Formula, Symmetry, System, Method, Remark, Result
BaCu8P4, I4/m, r2SCAN structure, LAK + Boltzmann transport with a constant relaxation time, the same calculation in r2SCAN missed its lab check on Hall coefficients for a constant mean free path; so anisotropic that a polycrystal's value can lie far from the mean, "295 K ordinary Hall coeff. (low field, B along a, − for electrons, + for holes) 2.89 ×10⁻¹⁰ m³/C; 295 K low-field ordinary Hall coefficient (B along c, electrons negative, holes positive) 10.0 ×10⁻¹⁰ m³/C; direction-averaged initial slope dρ_H/dB of the ordinary Hall resistivity at 295 K (negative if electron-like) 5.26 ×10⁻¹⁰ m³/C"
unsupported (100) nanosheet comprising 5 cationic layers of m-ZrO2 (P21/c), -, bare, r²SCAN+rVV10, the same calculation in HSE06 missed its lab check; the k-mesh can miss a band edge, IE from the bulk valence band edge (higher-E_vac face) 7.78 eV; ionization energy from the bulk VBM at the surface with the lower vacuum level 7.51 eV